- Ba₂TiSnO₆ [Fm-3m]: r2SCAN crystallographic density D_x 6.66 g/cm³, energy relative to the most stable decomposition products -2 meV/atom, cohesive energy (E_coh) 5.84 eV/atom
- AgReO4 [P3121]: r2SCAN crystallographic density D_x 5.88 g/cm³, energy relative to the most stable decomposition products 56 meV/atom, cohesive energy (E_coh) 4.99 eV/atom [measured: AgReO4 (I41/a): density 7.05 g/cm³ (298 K)]